Computed values

compound  symmetry  system  theory  computed band gap [eV]
Ba2GaVO6  Fm-3m  -  r2SCAN  1.80
LaBiCu2O2Te2  P4mm  -  vdW-DF-cx  0.00
ordered SnS1.5Se0.5  C2/m, No. 12  -  HSE06+D3(BJ)  1.36
Cs2Se3Ti  Cmcm, No. 63  +2% biaxial strain in the (010) plane, other dimensions held  PBEsol  0.92